Crystal & System & Theory & Remark & Hf 4f binding energy shift relative to defect-free bulk in the initial-state approximation (single atom 2.6 Å from the defect centre) [eV] & Hf 4f binding energy shift relative to defect-free bulk in the initial-state approximation (single atom 2.7 Å from the defect centre) [eV] & Hf 4f binding energy shift relative to defect-free bulk in the initial-state approximation (single atom 3.0 Å from the defect centre) [eV] \\
\hline
monoclinic hafnium oxide & C atom occupying an O lattice site next to a Nb atom occupying a Hf lattice site, charge -1, on the O site with 4 Hf at 2.14 to 2.25 Å & DFT-r2SCAN & such values missed their lab check, which had only other elements; the frozen core may make Hf's shifts 10 to 20% too large & -0.59 & -0.55 & -0.46 \\